Computed values

one V atom on free-standing monolayer 1T-TiS2 with two S vacancies, one in each face and as close as they can be; HSE06+rVV10 on r²SCAN+rVV10 geometries (remark: not checked against measurements; the empty opening is metastable; assumes that the spin changes freely; a lower state that displaces an atom of the sheet isn't counted); through-plane migration barrier across the sheet from the deepest site 1.17 eV
one N atom on free-standing graphene with a Stone-Wales defect; rev-vdW-DF2 on r²SCAN+rVV10 geometries (remark: r2SCAN+rVV10 missed the one such barrier measured; bonds of the sheet break open; only between two bound sites, not for getting free; leaving the opening costs more; partly strain, at r2SCAN+rVV10's lattice constant); activation energy for passage through the sheet from the lowest-energy site 1.99 eV
one Zr atom on suspended single-layer 1H-MoTe₂ containing one Mo vacancy; rev-vdW-DF2 on r²SCAN+rVV10 geometries (remark: not checked against measurements; leaving the opening costs more); through-plane migration barrier across the sheet from the deepest site 6.45 eV
one Ta atom on free-standing pristine monolayer MoS₂ in the 1H phase, under 2% biaxial tension; r²SCAN+rVV10 (remark: not checked against measurements; a lower state that displaces an atom of the sheet isn't counted); through-plane migration barrier across the sheet from the deepest site 1.70 eV
one V atom on free-standing monolayer 1H-MoTe2 with O in place of one Te of the upper face; r²SCAN+rVV10 (remark: not checked against measurements); through-plane migration barrier across the sheet from the deepest site 2.52 eV
one Ti atom on free-standing pristine monolayer 1H-WSe2, at 2% biaxial tension; rev-vdW-DF2 on r²SCAN+rVV10 geometries (remark: not checked against measurements; assumes that the spin changes freely; at its deepest site the atom has taken the place of one W, which it pushed off); through-plane migration barrier across the sheet from the deepest site 1.52 eV
one Mg atom on a free-standing trigonal-prismatic (1H) WSe₂ monolayer with two adjacent Se top-bottom pairs missing; RPBE on r²SCAN+rVV10 geometries (remark: not checked against measurements; leaving the opening costs more); through-plane migration barrier across the sheet from the deepest site 1.73 eV